Computed values

- amorphous In-Ga-Zn oxide (In:Ga:Zn = 2:1:2), O atom (bonded to 1 In and 3 Zn; 2.52 Å from the defect) at an O vacancy holding one H (charge -1; as H on metal; the missing O was bonded to 1 Ga and 3 Zn; nearest metals Zn at 1.7 Å, Ga at 2.1 Å, Zn at 2.5 Å, Zn at 2.8 Å and In at 2.8 Å): r²SCAN (remark: such values missed their lab check; a learned potential made the glass; it may ionize in a larger cell; metals trap two of the electrons, and in HSE06 such forms are almost never as stable as charge +1) ¹⁷O quadrupole coupling constant (C_Q) 1.63 MHz, electric field gradient asymmetry parameter 0.40
- amorphous WO3 network, reaction W-O + HF → W-F + H-O of one molecule with one W-O bond, scission of a representative 1.93 Å bond, with 6 O around the attacked tungsten and 2 W subtending 109° at the leaving oxygen: PBE0-D3(BJ) on r2SCAN+rVV10 geometries (remark: a learned potential made the glass; its cells are open ones, with large voids) theoretical gamma-point energy gap of the simulation cell before exposure to the molecule 4.51 eV, theoretical zone-center band gap of the supercell with the intact molecule next to the reaction site 4.52 eV
- amorphous InZnO_x (In/Zn = 1/5), O atom (bonded to 4 Zn at 1.92 to 2.12 Å), defect-free, melt-quenched sample 6: LAK on r2SCAN geometries (remark: such values missed their lab check; a learned potential made the glass; the sign means little, as η is near 1) ¹⁷O quadrupole coupling constant (C_Q) 2.05 MHz
- wurtzite GaN (P63mc, hexagonal), Mg-on-Ga substitution complexed with Li at an interstitial site, q = 0: r²SCAN Bader charge of one N atom 1.7 Å from the defect center -1.76 e, mean QTAIM charge q(N) of 2 atoms 2.0 Å from the centre of the defect -1.73 e, mean QTAIM charge q(Ga) of 4 atoms 2.7 Å from the centre of the defect 1.58 e, mean QTAIM charge q(N) of 2 atoms 2.9 Å from the centre of the defect -1.66 e, partial charge q from Bader analysis of one N atom 3.1 Å away from the defect center, the lower in signed value of 2 types there -1.74 e, q_Bader(N) for one atom 3.1 Å from the defect center (higher of 2 distinct values at this distance) -1.62 e
- W(110) with adsorbed W(CO)3: optB88-vdW//rev-vdW-DF2 (remark: the same calculation in rev-vdW-DF2 missed its lab check) formation energy relative to W(s), CH4(g), H2O(g) and H2(g) 2.49 eV
- interstitial O near the interface of SiO2 with the ±c faces of 4H-SiC, 0.6 Å into the amorphous SiO2 from interface 2, the C face, (000-1), of 4H-SiC against SiO2, bonded to 1 C + 2 Si at charge +2, bonded to 2 Si at charge -2: TASK (remark: one site in one model; its depth differs with its charge; the same calculation in HSE06 missed its lab check) effective Hubbard correlation energy U of the defect at charge +1 -1.60 eV
- F-terminated Si(100)-(2×1) (one F per dimer atom), etch step (*Si)2(*SiF)Si• + SF4(g) → (*Si)2(*SiF)SiF + SF3(g) (the dangling bond taking F from SF4), A_cell = 1.18 nm²: r2SCAN+rVV10 Si-F distance at the transition state (a bond that the reaction forms) 2.05 Å, scissile F–S bond length in the transition structure 1.96 Å, lower bound on the wavenumber of the unstable (imaginary) mode at the TS 242 1/cm
- amorphous mixed oxide of indium, gallium and zinc in the atomic proportions 4:1:1, O atom (bonded to 3 In and 1 Zn; 3.05 Å from the defect) at an O vacancy with one H 4.1 Å away (charge -1; as H on metal; the missing O was bonded to 3 In and 1 Ga; the metals nearest to the vacant site are In at 1.6 Å, In at 1.7 Å, In at 2.5 Å, In at 3.3 Å and In at 3.4 Å): r²SCAN (remark: such values missed their lab check; a learned potential made the glass; it may ionize in a larger cell; metals trap two of the electrons, and in HSE06 such forms are almost never as stable as charge +1) ¹⁷O quadrupole coupling constant (C_Q) -2.40 MHz, electric field gradient asymmetry parameter 0.63
- amorphous InZnO_x (In/Zn = 5/1), O atom (bonded to 3 In; 3.88 Å from the defect) at an O vacancy (charge +2; the missing O was bonded to 2 In and 2 Zn; nearest metals Zn at 2.3 Å, In at 2.4 Å, In at 2.4 Å, Zn at 2.7 Å and In at 3.8 Å): HSE06 on r2SCAN geometries (remark: such values missed their lab check; a learned potential made the glass) ¹⁷O quadrupole coupling constant (C_Q) 3.36 MHz
- HfBr4* + H* → HfBr3* + HBr* step on the (100) surface of HfN with mixed Hf/N termination: optB88-vdW//rev-vdW-DF2 (remark: the same calculation in rev-vdW-DF2 missed its lab check; freeing the products takes more than this barrier; a reactant or product has no intact minimum) activation energy E_a (reference: reactants adsorbed separately) 3.33 eV
- O interstitial near the amorphous Al2O3/amorphous InGa3Zn2O8 interface, d = 5.4 Å from interface 1 into a-Al2O3, first shell: 1 Al / 1 O (charge 0), 3 Al (charge -2): HSE (remark: one site in one model; a metastable level; this method missed its lab check) thermodynamic charge-state transition energy (-1/-2) measured from the valence band top of amorphous Al2O3 0.93 eV, energy from the -1/-2 transition level up to the amorphous Al2O3 CBM 4.51 eV
- an extra V atom in amorphous W4N, relaxed from the largest voids, mean over sites: r²SCAN (remark: a learned potential made the glass) q_Bader(V) at the energy minimum 0.94 e, V_Bader(V) at the energy minimum 9.4 Å³, V magmom, relaxed site 0.2 μ_B, distance from V to its nearest neighbor at rest 2.03 Å
- amorphous HfO2 film on amorphous InGa3Zn2O8, O atom (bonded to 3 Hf at 2.00 to 2.14 Å; 2.7 Å from the defect's centre; 5.0 Å into the amorphous HfO2 from the interface) at interstitial H (charge +1; 5.7 Å into the amorphous HfO2 from the interface) in a stack: r2SCAN ΔSCF on HSE06 geometries (remark: atoms' shifts narrowly missed their lab check; one small model of the interface; includes a wider rearrangement of the stack) O 1s core-electron binding energy shift (ΔCEBE), zeroed at the interior average of the amorphous HfO2 film without the defect 0.20 eV
- β-Si3N4 (P63/m), interstitial Rh, charge +1, spin 1, about S6 symmetry, nucleus: Si with 4 N at 1.71 to 1.76 Å, 2.81 Å from the atom with the most spin, mean of 6 alike: r2SCAN on HSE06 geometries Voronoi spin population of the atom -0.003 electrons
- CH3C(CH2)N* → CH2C(CH2)N* + H* on the Al-terminated NiAl(100) surface: harmonic transition-state theory on optB88-vdW//rev-vdW-DF2 (remark: the same calculation in rev-vdW-DF2 missed its lab check on barriers) log10 of the forward rate coefficient in s⁻¹ at 200 °C 5.1, log10 of the forward rate coefficient in s⁻¹ at 300 °C 6.4, log10 of the forward rate coefficient in s⁻¹ at 400 °C 7.4, log10 of the backward rate constant in site⁻¹ s⁻¹ at 300 °C and unit coverages -2.6
- 2-QL In2S3 film (α-In2Se3 prototype) with AcBbA–BcCaB stacking and a tetrahedral–tetrahedral interface, +4% equibiaxial strain, bottom-up stacking notation, uppercase anions: rev-vdW-DF2 with spin-orbit coupling (remark: not checked against measurements) theoretical bandgap 0.64 eV
- 4H-SiC (P63mc), Si on C's site next to interstitial F, on the hexagonal site of C, net spin 0 μB at charge +1 and 1 μB at charge 0, in a metastable form at charge +1: HSE (remark: one charge is never the lowest (negative U); from an extrapolated curve; such values missed their lab check) energy released on relaxing charge state 0 from the equilibrium geometry of charge state +1 to its own 2.14 eV
- SiH2CH3 surface species on the mixed Co–Si termination of CoSi(100) with cyclopentadienyl (Cp) preadsorbed at an areal density of 1.9 nm⁻², slab cell with a surface area of 1.56 nm²: rev-vdW-DF2 (remark: this method missed its lab check on clean surfaces) ΔE_f (vs. CH4(g), SiH4(g), H2(g)) -1.07 eV
- o-HfO2 (Pca21, orthorhombic), C-on-O substitution complexed with a F-on-O substitution, charge 0, spin 1/2, on the O site with 3 Hf at a mean 2.10 Å and the O site with 4 Hf at a mean 2.18 Å, about C1 symmetry, nucleus: C with 4 Hf at 2.14 to 2.23 Å, part of the defect and with the most spin: PBEsol on HSE06 geometries (remark: this charge is never the stable one; the electron may be partly the host's own) isotropic HFCC for ¹³C 33.4 MHz, dipolar ¹³C hyperfine coupling constant T (A∥ = a_iso + 2T) 53.3 MHz, Voronoi spin population of the atom 0.621 electrons
- the gas-phase protolysis Ga(C2H5)I2 + HI → GaI3 + C2H6: transition-state theory with Eckart tunneling on CCSD(T)//ωB97X-D3(BJ) (remark: the same calculation in ωB97M-V missed its lab check on rates; its basis overbinds saddles with such heavy atoms, so the barrier is probably too low) log10 rate constant (cm3 molecule-1 s-1, 100 °C, high-P limit) -20.4, log10 rate constant (cm3 molecule-1 s-1, 200 °C, high-P limit) -19.0, log10 rate constant (cm3 molecule-1 s-1, 300 °C, high-P limit) -18.1, log10 rate constant (cm3 molecule-1 s-1, 400 °C, high-P limit) -17.5
- bare ZnO(10-10) in the wurtzite structure, ordered monolayer of the carboxylic acid C12H22O2 (R-COOH → RCOO* + H*, R = undec-10-enyl, H* on a surface anion), grafting density 3.98 molecules/nm², 2 per simulation cell: r2SCAN+rVV10 on rev-vdW-DF2 geometries (remark: not checked against measurements) grafting energy per molecule from the vapour onto the ungrafted surface (favourable when negative) -3.05 eV
- the aqueous cleavage of the Si-H bond of SiH(NH2)2-H (a cluster model of hydrogen-rich nitride or polysilazane) by HF2⁻, 3 further explicit waters, etchant at 1 mol/L, associative path: r2SCAN-D4/SMD//B3LYP-D4 (remark: this method missed its lab check) Gibbs energy change ΔG for forming the prereaction complex from the separated reactants at 25 °C 18.3 kJ/mol, Gibbs free energy of the first transition state (Si-F bond formation) relative to the separated reactants at 25 °C 26.3 kJ/mol, ΔG of the first intermediate (adduct) vs. separated reactants at 25 °C -31.0 kJ/mol, Gibbs free energy change from the free reactants to the second transition state (formation of the Si–O bond and 2 hydrogen transfers) at 25 °C 22.1 kJ/mol, relative Gibbs energy of the adduct INT2 (25 °C, separated reactants as zero) -52.7 kJ/mol, G(TS3, Si-H breaking) − ΣG(isolated reactants) at 25 °C 30.4 kJ/mol
- ScAl7N8 (Cm, monoclinic), Mn-on-Al substitution, ordered-alloy cell, site 2a, N coordination number 4, mean interatomic distance to these N atoms 1.91 Å: HSE (remark: less sure for a partly filled d or f shell; the host's gap may be too narrow; this method missed its lab check) (+/2+) charge transition level above the VBM 0.72 eV, (+/2+) charge transition level below the CBM 4.63 eV, (0/+) charge transition level above the VBM 1.48 eV, (0/+) charge transition level below the CBM 3.86 eV, (−/0) charge transition level above the VBM 2.10 eV, (−/0) charge transition level below the CBM 3.25 eV
- reaction Zr(N(CH3)2)3(Cp)* → Zr(CH3NCH2)(N(CH3)2)2(Cp)* + H* on Si-terminated ZrSi2(021) (axes c < a < b): rev-vdW-DF2 (remark: this method missed its lab check; no saddle was found on the path) energy of the highest point on the proposed path relative to the adsorbed reactant 0.85 eV, maximum energy along the proposed reaction path, relative to the gas-phase reactant -0.52 eV